the first intermediate (INT1) of the GeHF2-SiH3 + HF2⁻ reaction in water (Ge–Si bond cleavage, cluster model of SiGe) (3 further explicit waters, etchant at 1 mol/L, associative path; at this point: adduct) was studied in ωB97M-V/SMD//B3LYP-D4, where its Wiberg bond index of the Ge–Si bond to the leaving group equals 0.94, its net atomic charge of the germanium centre from intrinsic atomic orbitals equals 1.12 e and its q_IAO(leaving Si) equals 0.41 e. Within ωB97M-V//r2SCAN+rVV10, the ligand transfer F* + AlH(CH3)2 → H* + AlF(CH3)2, which hands H to the added Al atom (originally bonded to 5 F) on α-AlF3(01-12) with one added AlF3 unit (1.92 nm² cell) (remark: not checked against measurements) is found to have a reactant adsorption energy before reaction (negative means binding) of -2.39 eV and a ΔE_r from isolated reactants to desorbed products of -0.24 eV. The model's 21 Al atoms bonded to five O in the amorphous Al2O3 in a stack of Al2O3 (amorphous) on (001) SnO was studied in PBEsol on HSE06+D3(BJ) geometries (remark: atoms' shifts narrowly missed their lab check; one small model of the interface; the frozen core made Al's shifts 12% off in test molecules), where its mean initial-state Al 2p core-level shift (CLS), referenced to the average BE inside the a-Al2O3 equals 0.11 eV, its minimum initial-state Al 2p core-level shift relative to the mean line inside the amorphous Al2O3 equals -0.73 eV and its maximum initial-state Al 2p binding energy minus the corresponding average inside the amorphous Al2O3 equals 0.93 eV. Within rev-vdW-DF2, an individual ruthenium atom on otherwise adsorbate-free W2N(001) with a tetragonal β-Mo2N-type lattice (remark: the adatom is metastable, as it's lower once it enters or rearranges the surface; the surface is metastable, as it has a lower form) is found to have an adatom–W bond length (shortest) at the most stable site of 2.52 Å, a vertical adatom height in the most favourable adsorption site, referenced to the clean surface's outermost atom of 1.39 Å, a Bader partial charge at the energetically preferred site of -0.53 e and a Hirshfeld spin moment (absolute value) of the adsorbed atom at its global-minimum adsorption site of 0.00 μB. The reaction PH3(g) → PH2* + H* (dissociative adsorption) at the two atoms of one dimer (bare Si and bare Si) on clean Si(001)-2×1, with one C atom just under the site (2.36 nm² cell) was studied in r2SCAN+rVV10 (remark: this method missed its lab check on barriers; the adsorbed state is at another site), where its ΔE‡ (from the adsorbed state) equals 0.69 eV. Within r2SCAN+rVV10, the reaction O-[C6H11]* + MoCl5 → O-MoCl4* + [C6H11]Cl at a full inhibitor layer of 3-hexyne (bound by hexyne + H* → C6H11*; 2.7 per nm²) on amorphous TiO2 with 4.1 OH per 100 Å² of surface (supercell area of 1.46 nm²) (remark: an unconfirmed saddle; one patch of a glass that a learned potential made) is found to have a d(C–Cl) of the reacting pair at the TS of 1.70 Å, a d(Mo–O) of the reacting pair at the TS of 1.92 Å, a d(C–O) of the reacting pair at the TS of 2.18 Å and a d(Mo–Cl) of the reacting pair at the TS of 3.52 Å. Within HISS, the chlorine-on-oxygen substitutional defect in amorphous indium-gallium-zinc oxide (In:Ga:Zn molar ratio of 1:1:2) (on O site, pre-defect bond distances 1.97 Å to Zn and 2.12/2.17/2.30 Å to In, E_C − E_F = 0, w.r.t. ½Cl2 and ½O2) (remark: a learned potential made the glass; not checked against measurements; one site in one model; includes a lasting rearrangement of the glass) is found to have an energy of formation for charge state +1 of 2.56 eV and an energy of formation for charge state -1 of 1.91 eV. the homogeneous gas-phase silylation step AlF3 + SiH2Cl2 → Al(SiHCl2)F2 + HF was studied in r2SCAN-D4//ωB97X-D3(BJ) (remark: not checked against measurements; the saddle lies below the separated products), where its ΔH‡ (298 K, singlet path, vs. separated reactants) equals 152.1 kJ/mol. An interstitial fluorine atom (F_i) in tetragonal HfO2 was studied in DFT-r2SCAN, where its Q_Bader(F), q = +3 equals -0.77 e, its Q_Bader(F), q = +1 equals -0.78 e and its Q_Bader(F), q = -1 equals -0.82 e. the surface reaction Si2H6(ads) + Cl(ads) → SiH3SiH2(ads) + HCl(ads) on Co/Si-terminated CoSi(100) was studied in r2SCAN+rVV10//rev-vdW-DF2 (remark: the same calculation in rev-vdW-DF2 missed its lab check; the slab's lower magnetic state isn't used), where its E_TS − E_IS, with the reactants adsorbed separately as the initial state equals 0.90 eV. Within TASK on r2SCAN+rVV10 geometries, a polar Pca2_1 Hf0.5Zr0.5O2(001) slab between two RuAl(110) electrodes held at the same potential (idealized single-domain stack with sharp interfaces, ordered alloy film of 8 cation planes, its in-plane lattice imposed on RuAl (CsCl prototype), polarization taken as the change from cubic fluorite) (remark: the same calculation in r2SCAN+rVV10 missed its lab check; includes any change in the interface's bonding) is found to have an n-type SBH difference between polarization states (away from minus toward the electrode) of 0.13 eV. Within LAK, SrPd2P2 (space group I4/mmm) (r2SCAN-optimized geometry) is found to have a ρλ along the a axis at constant λ of 16.7 ×10⁻¹⁶ Ω m², a c-axis ρ₀λ figure of merit in the constant-mean-free-path approximation of 10.2 ×10⁻¹⁶ Ω m² and a resistivity scaling figure of merit ρλ (constant-λ approximation, from orientation-averaged σ) of 13.8 ×10⁻¹⁶ Ω m². an isolated pair of neutral O and Cs atoms (lowest electronic state found, relative to the separate atoms) was studied in scalar-relativistic r2SCAN (remark: not checked against measurements), where its V(r = 0.5 Å) equals 868.3 eV, its V(r = 0.6 Å) equals 496.6 eV, its V(r = 0.7 Å) equals 303.2 eV, its V(r = 0.8 Å) equals 190.4 eV, its V(r = 0.9 Å) equals 117.6 eV and its V(r = 1 Å) equals 70.61 eV. the polar dissociation of an isolated SiH(NH2)3 molecule to Si(NH2)3⁺ and H⁻ by electron impact was studied in ωB97M-V//ωB97X-D3(BJ) (remark: not checked against measurements), where its thermochemical onset at 0 K equals 8.55 eV. cation-codoped polar orthorhombic ZrO2 containing Sc (3.12% of cation sites) and Ta (3.12% of cation sites) (zero stress, single Zr30ScTaO64 SQS, single domain, axis 1 ∥ long axis, axis 3 ∥ P (fluorite reference)) was studied in DFT-PBEsol (remark: not checked against measurements), where its piezoelectric coefficient e33 equals -1.54 C/m², its piezoelectric coefficient e31 equals -1.65 C/m², its piezoelectric coefficient e32 equals -1.80 C/m², its piezoelectric coefficient e15 equals -0.28 C/m² and its piezoelectric coefficient e24 equals 0.78 C/m². the gas-phase ion-pair formation e⁻ + Ge(hmds) → Ge⁻ + hmds⁺ (rearranged) + e⁻ (hmds: bis(trimethylsilyl)amido) was studied in B2GP-PLYP-D3(BJ)//ωB97X-D3(BJ) (remark: not checked against measurements), where its thermochemical onset at 0 K equals 8.31 eV. Within DFT-PBEsol, a vacant Al site on the (111) surface of cubic L12 Al3Sc with mixed Al/Sc termination (unreconstructed) (remark: not checked against measurements) is found to have an effective formation energy for the stoichiometric composition of the bulk at 300 °C, relative to that bulk of 1.07 eV. Within DFT-PBEsol, interstitial Au in HfZrO4 (space group Pc) (an ordered alloy, in the lowest form on its migration path) (remark: depends on the cell's size; a rival form or path lies close; not checked against measurements) is found to have a relaxation volume ΔV_rel of the +3 charge state, Fermi energy at the valence band edge of 22.1 Å³ and a relaxation volume in charge state +3 with the Fermi level at the conduction band minimum of 28.8 Å³. Within HSE06 on r2SCAN+rVV10 geometries, tetragonal (P42/nmc) ZrO2 with Ti on 6.25% of the cation sites (clamped to the polar phase's (111) plane at -2% biaxial strain, in its own lowest orientation, one quasi-random Zr30Ti2O64 cell) (remark: not checked against measurements) is found to have an offset of the highest occupied level from that of the polar Pca2_1 film, aligned at the anions of -0.10 eV and a conduction-band offset relative to the polar Pca21 film (anion-aligned) of 0.27 eV. Within HSE06 + Boltzmann transport with a constant relaxation time, HfNiAl (space group P-62m) (r2SCAN structure) (remark: the same calculation in r2SCAN missed its lab check on Hall coefficients for a constant mean free path; so anisotropic that a polycrystal's value can lie far from the mean) is found to have an ordinary R_H (B ∥ a, B → 0, 295 K) of -0.146 ×10⁻¹⁰ m³/C, an ordinary Hall coefficient R_0 in the low-field limit (T = 295 K, H ∥ c, negative for electrons) of 53.7 ×10⁻¹⁰ m³/C and a directionally averaged low-field Hall coefficient R_0 at T = 295 K of 17.8 ×10⁻¹⁰ m³/C. Within DFT-r2SCAN, an O vacancy with 2 N in place of 2 O beside it near the interface of amorphous HfO2 on amorphous In2O3 (0.6 Å into the amorphous In2O3 from interface 1) (remark: one site in one model; one charge is only metastable; the glass itself may hold the carrier; includes a wider rearrangement of the stack; an unsure charge correction; the same calculation in HSE06 missed its lab check) is found to have a trap energy E_T − E_V for the +2/+1 transition, with respect to the a-In2O3 valence band of 1.83 eV and a trap energy E_T − E_V for the +2/0 transition, with respect to the a-In2O3 valence band of 1.87 eV. Within harmonic transition-state theory on optB88-vdW//rev-vdW-DF2, the reaction Ti(CH3CH(CH2)CH3)Cl3* + H* → TiCl3* + CH3CH(CH3)CH3* on Al-terminated γ-TiAl(110) (remark: the same calculation in rev-vdW-DF2 missed its lab check on barriers; a much lower path may exist) is found to have a 200 °C forward rate constant per site at unit coverages, log10(k/s⁻¹) of 0.1, a 300 °C forward rate constant per site at unit coverages, log10(k/s⁻¹) of 2.5, a 400 °C forward rate constant per site at unit coverages, log10(k/s⁻¹) of 4.2 and a log10 of the reverse rate constant in s⁻¹ at 300 °C, per site at unit coverages of 1.7. the RP-type layered perovskite Ca3Ti2O7 ((001) film at +2% biaxial strain, space group Cmc21, the ideal Ruddlesden-Popper cell's axes a ≤ b) was studied in PBEsol on r2SCAN+rVV10 geometries (remark: this method missed its lab check), where its high-frequency dielectric constant along a equals 5.29, its ε_∞ (E ∥ b) equals 5.29 and its optical dielectric constant along the c axis equals 5.17. The etch step *Al + *NH2 + HF(g) + H2O(g) → *Al-F + H2O(g) + NH3(g) (HF turning NH2 into NH3, with H2O as the proton's relay) on (10-10) surface of AlN with one NH2 bonded to each outermost aluminum atom and one H to each outermost nitrogen atom (in-plane cell area of 0.93 nm²) was studied in transition-state theory on RPBE//r2SCAN+rVV10 (remark: not checked against measurements), where its log10 of the rate constant of crossing the barrier in s⁻¹ (from an intermediate, 25 °C) equals 3.6, its log10 of the rate constant of crossing the barrier in s⁻¹ (from an intermediate, 250 °C) equals 7.5 and its log10 of the rate constant of crossing the barrier in s⁻¹ (from an intermediate, 600 °C) equals 9.7.